r2SCAN+rVV10 gives 2H-MoSeS (space group P63mc) a rms displacement at 298 K (Mo, c) of 0.076 Å, a rms displacement at 298 K (Mo, perpendicular to c) of 0.060 Å, a rms displacement at 298 K (Se, c) of 0.080 Å, a rms displacement at 298 K (Se, perpendicular to c) of 0.072 Å, a rms displacement at 298 K (S, c) of 0.080 Å and a rms displacement at 298 K (S, perpendicular to c) of 0.074 Å.
DFT-r2SCAN gives Lu2CaO4 (space group Cmcm, #63) a rms displacement at 298 K (Ca, a) of 0.075 Å, a rms displacement at 298 K (Ca, b) of 0.077 Å, a rms displacement at 298 K (Ca, c) of 0.110 Å, a rms displacement at 298 K (Lu, a) of 0.063 Å, a rms displacement at 298 K (Lu, b) of 0.062 Å and a rms displacement at 298 K (Lu, c) of 0.067 Å.
r2SCAN+rVV10 gives BiMgSr2Sb (space group Cmc21, #36) a rms displacement at 298 K (Sr, a) of 0.111 Å, a rms displacement at 298 K (Sr, b) of 0.127 Å, a rms displacement at 298 K (Sr, c) of 0.150 Å, a rms displacement at 298 K (Mg, a) of 0.106 Å, a rms displacement at 298 K (Mg, b) of 0.122 Å and a rms displacement at 298 K (Mg, c) of 0.134 Å.
DFT-r2SCAN predicts that Pt6Si5 (space group P21/m, #11) has a rms displacement at 298 K (Pt, a) of 0.069 Å, a rms displacement at 298 K (Pt, b) of 0.085 Å, a rms displacement at 298 K (Pt, c) of 0.066 Å, a rms displacement at 298 K (Si, a) of 0.089 Å, a rms displacement at 298 K (Si, b) of 0.071 Å and a rms displacement at 298 K (Si, c) of 0.081 Å.
DFT-r2SCAN gives Pd2SrSi2 (space group I4/mmm, #139) a rms displacement at 298 K (Sr, c) of 0.082 Å, a rms displacement at 298 K (Sr, perpendicular to c) of 0.084 Å, a rms displacement at 298 K (Pd, c) of 0.082 Å, a rms displacement at 298 K (Pd, perpendicular to c) of 0.098 Å, a rms displacement at 298 K (Si, c) of 0.090 Å and a rms displacement at 298 K (Si, perpendicular to c) of 0.085 Å.
DFT-r2SCAN gives Ni2LaB2C (space group I4/mmm, #139) a rms displacement at 298 K (La, c) of 0.079 Å, a rms displacement at 298 K (La, perpendicular to c) of 0.063 Å, a rms displacement at 298 K (Ni, c) of 0.069 Å, a rms displacement at 298 K (Ni, perpendicular to c) of 0.075 Å, a rms displacement at 298 K (B, c) of 0.080 Å and a rms displacement at 298 K (B, perpendicular to c) of 0.079 Å.
DFT-r2SCAN gives FeAsTe (space group P21/c) a rms displacement at 298 K (Fe, a) of 0.056 Å, a rms displacement at 298 K (Fe, b) of 0.055 Å, a rms displacement at 298 K (Fe, c) of 0.055 Å, a rms displacement at 298 K (As, a) of 0.062 Å, a rms displacement at 298 K (As, b) of 0.061 Å and a rms displacement at 298 K (As, c) of 0.061 Å.
DFT-r2SCAN predicts that IrCs2Te3O12 (space group C2/m, #12) has a rms displacement at 298 K (Cs, a) of 0.113 Å, a rms displacement at 298 K (Cs, b) of 0.123 Å, a rms displacement at 298 K (Cs, c) of 0.114 Å, a rms displacement at 298 K (Ir, a) of 0.047 Å, a rms displacement at 298 K (Ir, b) of 0.057 Å and a rms displacement at 298 K (Ir, c) of 0.050 Å.
r2SCAN+rVV10 predicts that In2SiS3 (space group P-1, #2) has a rms displacement at 298 K (S, a) of 0.146 Å, a rms displacement at 298 K (S, b) of 0.153 Å and a rms displacement at 298 K (S, c) of 0.138 Å.
r2SCAN+rVV10 predicts that Rb2CoS2 (space group Ibam) has a rms displacement at 298 K (Rb, a) of 0.150 Å, a rms displacement at 298 K (Rb, b) of 0.155 Å, a rms displacement at 298 K (Rb, c) of 0.144 Å, a rms displacement at 298 K (Co, a) of 0.123 Å, a rms displacement at 298 K (Co, b) of 0.132 Å and a rms displacement at 298 K (Co, c) of 0.116 Å.
DFT-r2SCAN gives BaZr2O5 (space group C2/m) a rms displacement at 298 K (O, a) of 0.110 Å, a rms displacement at 298 K (O, b) of 0.092 Å and a rms displacement at 298 K (O, c) of 0.099 Å.
DFT-r2SCAN gives Cu2Mg2Sr3As4 (space group P-3m1, #164) a rms displacement at 298 K (As, c) of 0.093 Å and a rms displacement at 298 K (As, perpendicular to c) of 0.082 Å.
r2SCAN+rVV10 gives MgSrBaAs2 (space group Cmc21, #36) a rms displacement at 298 K (Mg, a) of 0.098 Å, a rms displacement at 298 K (Mg, b) of 0.113 Å, a rms displacement at 298 K (Mg, c) of 0.115 Å, a rms displacement at 298 K (As, a) of 0.092 Å, a rms displacement at 298 K (As, b) of 0.105 Å and a rms displacement at 298 K (As, c) of 0.101 Å.
DFT-r2SCAN predicts that Bi4Pd4Zr3 (space group I-42m, #121) has a rms displacement at 298 K (Zr, c) of 0.076 Å, a rms displacement at 298 K (Zr, perpendicular to c) of 0.076 Å, a rms displacement at 298 K (Pd, c) of 0.084 Å, a rms displacement at 298 K (Pd, perpendicular to c) of 0.083 Å, a rms displacement at 298 K (Bi, c) of 0.082 Å and a rms displacement at 298 K (Bi, perpendicular to c) of 0.083 Å.
DFT-r2SCAN gives Sc3BO6 (space group Cmc21, #36) a rms displacement at 298 K (O, a) of 0.071 Å, a rms displacement at 298 K (O, b) of 0.072 Å and a rms displacement at 298 K (O, c) of 0.067 Å.
r2SCAN+rVV10 predicts that Ca2Ga2O2Se3 (space group P-3m1) has a rms displacement at 298 K (Ca, c) of 0.104 Å, a rms displacement at 298 K (Ca, perpendicular to c) of 0.088 Å, a rms displacement at 298 K (Ga, c) of 0.100 Å, a rms displacement at 298 K (Ga, perpendicular to c) of 0.097 Å, a rms displacement at 298 K (O, c) of 0.100 Å and a rms displacement at 298 K (O, perpendicular to c) of 0.106 Å.
DFT-r2SCAN gives RuTiSi (space group Pnma, #62) a rms displacement at 298 K (Ti, a) of 0.079 Å, a rms displacement at 298 K (Ti, b) of 0.079 Å, a rms displacement at 298 K (Ti, c) of 0.076 Å, a rms displacement at 298 K (Ru, a) of 0.061 Å, a rms displacement at 298 K (Ru, b) of 0.057 Å and a rms displacement at 298 K (Ru, c) of 0.061 Å.
DFT-r2SCAN predicts that BiYO3 (space group R3c, #161) has a rms displacement at 298 K (Y, c) of 0.090 Å, a rms displacement at 298 K (Y, perpendicular to c) of 0.077 Å, a rms displacement at 298 K (Bi, c) of 0.093 Å, a rms displacement at 298 K (Bi, perpendicular to c) of 0.092 Å, a rms displacement at 298 K (O, c) of 0.105 Å and a rms displacement at 298 K (O, perpendicular to c) of 0.101 Å.
r2SCAN+U gives YCrTiO5 (space group Pbam) a rms displacement at 298 K (Y, a) of 0.071 Å, a rms displacement at 298 K (Y, b) of 0.061 Å, a rms displacement at 298 K (Y, c) of 0.066 Å, a rms displacement at 298 K (Cr, a) of 0.062 Å, a rms displacement at 298 K (Cr, b) of 0.055 Å and a rms displacement at 298 K (Cr, c) of 0.054 Å.
DFT-r2SCAN gives MoLi6N4 (space group P42/nmc, #137) a rms displacement at 298 K (Li, c) of 0.100 Å, a rms displacement at 298 K (Li, perpendicular to c) of 0.099 Å, a rms displacement at 298 K (Mo, c) of 0.057 Å, a rms displacement at 298 K (Mo, perpendicular to c) of 0.055 Å, a rms displacement at 298 K (N, c) of 0.076 Å and a rms displacement at 298 K (N, perpendicular to c) of 0.074 Å.
DFT-r2SCAN predicts that LaRu2Ge2 (space group I4/mmm) has a rms displacement at 298 K (La, c) of 0.088 Å, a rms displacement at 298 K (La, perpendicular to c) of 0.080 Å, a rms displacement at 298 K (Ru, c) of 0.077 Å, a rms displacement at 298 K (Ru, perpendicular to c) of 0.062 Å, a rms displacement at 298 K (Ge, c) of 0.079 Å and a rms displacement at 298 K (Ge, perpendicular to c) of 0.067 Å.
r2SCAN+rVV10 predicts that stannite-type MnCu2GeTe4 has a rms displacement at 298 K (Te, c) of 0.112 Å and a rms displacement at 298 K (Te, perpendicular to c) of 0.112 Å.
DFT-r2SCAN gives MnZrP (space group Pnma, #62) a rms displacement at 298 K (P, a) of 0.060 Å, a rms displacement at 298 K (P, b) of 0.058 Å and a rms displacement at 298 K (P, c) of 0.068 Å.
DFT-r2SCAN predicts that Ti2CrNa2Se6 (space group P-1, #2) has a rms displacement at 298 K (Ti, a) of 0.110 Å, a rms displacement at 298 K (Ti, b) of 0.099 Å, a rms displacement at 298 K (Ti, c) of 0.113 Å, a rms displacement at 298 K (Se, a) of 0.093 Å, a rms displacement at 298 K (Se, b) of 0.094 Å and a rms displacement at 298 K (Se, c) of 0.102 Å.
r2SCAN+rVV10 gives CdCaBaSb2 (space group Cmc21, #36) a rms displacement at 298 K (Ba, a) of 0.107 Å, a rms displacement at 298 K (Ba, b) of 0.103 Å, a rms displacement at 298 K (Ba, c) of 0.133 Å, a rms displacement at 298 K (Ca, a) of 0.107 Å, a rms displacement at 298 K (Ca, b) of 0.121 Å and a rms displacement at 298 K (Ca, c) of 0.101 Å.
r2SCAN+U predicts that SrCo3C4O12 (space group R3, #146) has a rms displacement at 298 K (O, c) of 0.128 Å and a rms displacement at 298 K (O, perpendicular to c) of 0.104 Å.
DFT-r2SCAN predicts that RhLaGe2 (space group Cmcm, #63) has a rms displacement at 298 K (Ge, a) of 0.105 Å, a rms displacement at 298 K (Ge, b) of 0.081 Å and a rms displacement at 298 K (Ge, c) of 0.087 Å.
r2SCAN+U predicts that Ba2CoNbO6 (space group I4/mmm) has a rms displacement at 298 K (O, c) of 0.080 Å and a rms displacement at 298 K (O, perpendicular to c) of 0.081 Å.
DFT-r2SCAN predicts that perovskite NaSbO3 (space group Pnma, #62) has a rms displacement at 298 K (O, a) of 0.082 Å, a rms displacement at 298 K (O, b) of 0.081 Å and a rms displacement at 298 K (O, c) of 0.077 Å.
DFT-r2SCAN gives Cs2Al2O9As2 (space group P-1, #2) a rms displacement at 298 K (Cs, a) of 0.143 Å, a rms displacement at 298 K (Cs, b) of 0.157 Å, a rms displacement at 298 K (Cs, c) of 0.156 Å, a rms displacement at 298 K (Al, a) of 0.094 Å, a rms displacement at 298 K (Al, b) of 0.089 Å and a rms displacement at 298 K (Al, c) of 0.114 Å.
r2SCAN+rVV10 gives r-BS a rms displacement at 298 K (B, c) of 0.088 Å, a rms displacement at 298 K (B, perpendicular to c) of 0.069 Å, a rms displacement at 298 K (S, c) of 0.086 Å and a rms displacement at 298 K (S, perpendicular to c) of 0.062 Å.
DFT-r2SCAN gives Al2MgTeO6 (space group C2/c, #15) a rms displacement at 298 K (Mg, a) of 0.088 Å, a rms displacement at 298 K (Mg, b) of 0.076 Å, a rms displacement at 298 K (Mg, c) of 0.073 Å, a rms displacement at 298 K (Al, a) of 0.067 Å, a rms displacement at 298 K (Al, b) of 0.072 Å and a rms displacement at 298 K (Al, c) of 0.063 Å.